Q: What does rVV10 give for monoclinic Cl6Mg2Mn [C2/m]?
A: The Voigt–Reuss–Hill shear modulus is 12.83 GPa, the polycrystalline Young's modulus (Hill) is 32.87 GPa, the maximum site-projected spin moment is 4.481 Bohr magnetons and the Poisson's ratio ν_H in the Hill approximation is 0.281.